First-principles data

[r²SCAN] Mg6Tl3InGa6 (C2) (remark: doubtful: it includes the strain energy of another functional's geometry): mixing enthalpy with respect to Immm Mg3In2Ga3 and Immm Mg3Tl2Ga3 = 3.217 meV atom⁻¹